K3BaSbTe (Pmma, No. 51) by r2SCAN+rVV10, Reuss's bound at 300 K → Reuss bulk modulus at 300 K from dispersion-corrected r2SCAN 18.8 GPa